We ran r²SCAN on a sheet of NbS₂ (+2% uniaxial strain in its plane, at right angles to a shortest lattice vector) and found that its lowest optical phonon at the zone centre (negative if imaginary) is 186.9 cm⁻¹. We ran PBEsol+SOC on NpNi2Pb2 (space group I4/mmm) and found that its net moment is 0.00 μB per atom. We ran r2SCAN+D3(BJ) on As₂SO₂ (space group #5) (+1.5% biaxial strain in the (001) plane) and found that its calculated smallest direct gap is 3.142 eV. When PtNiO₄ (space group #164) (-3% uniaxial strain along [0001]) is calculated with r2SCAN+rVV10, the mean transverse strain is 0.274 %. When Ni₃Pd₃GeSi₅ (space group #99) (-1.2% uniaxial strain along [110]) is calculated with r2SCAN+rVV10, the volume is 12.9 Å³ per atom. When Mo4Ru6CoNi (space group Cm) (+1.5% uniaxial strain along [001], other dimensions held) is calculated with r2SCAN+rVV10, the density of states within about 0.4 eV of the Fermi level is 1.010 states/eV per atom. When SnPbTe₂ (space group #38) is calculated with r2SCAN+rVV10, the density is 7.358 g/cm³, the mean distance to the nearest neighbour is 2.964 Å, the lattice constant a is 4.613 Å, the lattice constant b is 4.531 Å, the lattice constant c is 12.55 Å and the mean distance from the Sn site to its 5 nearest neighbours is 3.163 Å. When AuSmO₂ (space group #166) is calculated with PBEsol+SOC, the net moment is 1.24 μB per atom. When PdPt₅S₁₂ (space group #12) is calculated with rev-vdW-DF2, the calculated band gap is 0.52 eV. We ran PBEsol on Ni₇Fe₂Mn₅ (space group #123) and found that its volume is 11.6 Å³ per atom. We ran TASK on C10H14N4O3 (space group P-1) (at 2 GPa) (remark: doubtful) and found that its hole mass (harmonic mean over directions) is 8.106 m_e. We ran LDA on PtSn₂HfS₈ (space group #156) and found that its onset of strong absorption (10 per μm) is 1.722 eV, its reflectance at 589 nm is 40.00 %, its refractive index at 589 nm is 4.025, its extinction coefficient at 589 nm is 1.257, its refractive index at 193 nm is 2.565 and its extinction coefficient at 193 nm is 2.221. We ran r²SCAN on CsNa5As2 (space group Immm) (remark: without LO-TO splitting) and found that its top optical phonon is 239 cm⁻¹. When Sn₂LaKO₆ (space group #121) (-2% biaxial strain in the (001) plane) is calculated with MACE-MPA-0 (machine-learned potential), the energy relative to the unstrained cell is 8.750 meV/atom and the mean in-plane stress, positive in tension is -5.336 GPa. We ran PBEsol on IrLa₄SeS₂ (space group #10) and found that its volume is 25.7 Å³ per atom. We ran HSE06 on Al₂Cu₄Ru (space group #107) and found that its calculated band gap is 0.00 eV.